Computed values

Si, nearest-neighbor N_Si–Se_Si pair, charge +1; DFT (r2SCAN) (remark: such values missed their lab check; one k-point can split like atoms by about 0.3 eV; the frozen core may make Si's shifts 10 to 20% too large); average change in silicon 2p binding energy from its perfect-crystal value for 3 atoms 2.5 Å from the defect center (initial-state approximation): 1.07 eV; average change in silicon 2p binding energy from its perfect-crystal value for 3 atoms 3.3 Å from the defect center (initial-state approximation): 1.00 eV; average change in silicon 2p binding energy from its perfect-crystal value for 5 atoms 3.8 Å from the defect center (initial-state approximation): 0.38 eV; average change in silicon 2p binding energy from its perfect-crystal value for 3 atoms 4.6 Å from the defect center (initial-state approximation): 0.06 eV